Cu1 In3(010) slab in No. 11, 3.9 Å slab
functional: HSE06
calculated band gap: 0.00 eV

Al5 As8 Bi2 Ga1 In4 in No. 5
functional: HSEsol
calculated band gap: 0.63 eV

Cd4 Hg1 Se1 Te4 in No. 44
functional: HSE06
calculated band gap: 1.02 eV

C2 K1 Rb1(010) slab in No. 62, 8.6 Å slab
functional: HISS
calculated band gap: 4.10 eV

Mg1 O1
functional: HSE06+D3(BJ)
calculated band gap: 6.75 eV
experimental value: band gap 7.8 eV (rock-salt, approximate)

Mn4 Ti3 V1 in No. 123
functional: HSE06
calculated band gap: 0.00 eV

Ag1 Bi1 Sn2(010) slab in No. 11, 13.0 Å slab
functional: TASK
calculated band gap: 0.00 eV

Ga1 La3 O1 in No. 12
functional: HSE06
calculated band gap: 0.00 eV